First-principles data

When KLiCeS3 in No. 11 is calculated with r2SCAN+rVV10, the rigidity modulus is 17.7 GPa, the Young's modulus E is 44.3 GPa, the Poisson's ratio is 0.25, the mass density is 3.07 g/cm^3, the hydrostatic bulk modulus is 27.6 GPa and the universal elastic anisotropy index is 1.2.